Pd at the Σ7 (0001) twist GB in hcp Ru, lowest-energy site, one solute atom per 1.33 nm² by r²SCAN => distance from the Pd solute to the nearest Ru atom 2.50 angstrom, QTAIM charge of the Pd solute -0.28 e, palladium solute atomic volume from Voronoi analysis 14.7 Å³